DFT results

Sc6InAl (P4/mmm) | r²SCAN | net moment: 0.46 μB per atom
orthorhombic Pd8 Ti1 Zn2 (Immm, No. 71) | r²SCAN | states at the Fermi level: 0.36 per eV per atom
orthorhombic Al1 Au1 Hf2 (Amm2, No. 38) | r²SCAN | electrons per atom (filled shells, Hf 5d): 3.1 | band centre from the Fermi level (filled shells, Hf 5d): -1.95 eV | electrons per atom (filled shells, Au 5d): 9.5 | band centre from the Fermi level (filled shells, Au 5d): -5.60 eV | electrons per atom (filled shells, Al 3p): 2.5 | band centre from the Fermi level (filled shells, Al 3p): -2.86 eV
tetragonal Ca1 Pd1 Si3 (I4mm, No. 107) | r²SCAN | absorption of a small sphere in water (400 to 700 nm): 13 μm²/μm³ | absorption of a small sphere in water (700 to 1350 nm): 5.7 μm²/μm³
tetragonal Cu1 Fe2 Ga1 (I4/mmm, No. 139) | r²SCAN | permittivity at 633 nm (ε1): -6.4 | permittivity at 633 nm (ε2): 17
tetragonal Ag2 Ba1 Cl8 (I422, No. 97) | r²SCAN+rVV10 | distance to the next valence band: 0.00 eV
orthorhombic Cd1 P3 (Pmmn, No. 59) | r²SCAN | field gradient Vzz (Cd): 3.37 ×10²¹ V/m² | field gradient's asymmetry (Cd): 0.38
HoYGeI2 (P3m1) | HSE (remark: 4f levels left out) | calculated band gap: 0.49 eV
trigonal Hf1 Se6 Zr2 (P-31m, No. 162) | r²SCAN + SOC | valence split off energy: 0.49 eV | valence spin splitting: 0.00 meV | valence spin splitting coefficient α: 0.00 eV Å | conduction spin splitting: 0.00 meV | conduction spin splitting coefficient α: 0.00 eV Å
KSrCuH4 (P21/m) | HSE | calculated band gap: 3.61 eV
orthorhombic Be1 Ge1 Rb2 Se4 (Fddd, No. 70) | r²SCAN+rVV10 | energy of formation: -0.98 eV per atom
Ca3InGa (Cmcm) | r²SCAN | electrons per atom (filled shells, In 5s): 1.6 | band centre from the Fermi level (filled shells, In 5s): -5.35 eV | electrons per atom (filled shells, In 5p): 3.0 | band centre from the Fermi level (filled shells, In 5p): -1.49 eV | electrons per atom (filled shells, Ga 4s): 1.7 | band centre from the Fermi level (filled shells, Ga 4s): -5.78 eV
monoclinic Au1 Cu1 S1 Se3 (P21/m, No. 11) | r²SCAN | field gradient Vzz (Cu): -2.44 ×10²¹ V/m² | field gradient's asymmetry (Cu): 0.15 | quadrupole coupling size (Cu): 13.0 MHz | highest NQR line (Cu): 6.53 MHz | field gradient Vzz (S): -14.2 ×10²¹ V/m² | field gradient's asymmetry (S): 0.37
orthorhombic Al1 Hf1 V1 (Cmcm, No. 63) | r²SCAN | field gradient Vzz (Hf): -10.7 ×10²¹ V/m² | field gradient's asymmetry (Hf): 0.36 | quadrupole coupling size (Hf): 874 MHz | highest NQR line (Hf): 185 MHz | field gradient Vzz (V): -1.84 ×10²¹ V/m² | field gradient's asymmetry (V): 0.72
Zr3Ru2Au (P4/mmm) | r²SCAN | shear modulus: 56.8 GPa | Young's modulus: 153 GPa | Poisson ratio: 0.35 | density: 10.2 g/cm³ | hydrostatic bulk modulus: 171 GPa | universal anisotropy index: 0.31
C11H7Co2N3O7 (P-1) | r²SCAN+rVV10 | mean Bader basin volume (Co): 9.6 Å³ | mean Bader basin volume (C): 8.6 Å³ | mean Bader basin volume (O): 14.8 Å³ | mean Bader basin volume (N): 12.5 Å³ | mean Bader basin volume (H): 4.6 Å³